Ag2PbGeS4 (Ama2)
functional: derived from our DFT code (r2SCAN) and from the RPA on the volume (on r2SCAN's orbitals)
RPA-induced shrinkage: 2.9 %

BaThSb2 (I4_1/amd)
functional: derived from our DFT code (r2SCAN) and from the RPA on the volume (on r2SCAN's orbitals)
RPA-induced shrinkage: 3.7 %

ThAgPO (P4/nmm)
functional: derived from VASP (r2SCAN) and from the RPA on the volume (on r2SCAN's orbitals)
RPA-induced shrinkage: 1.2 %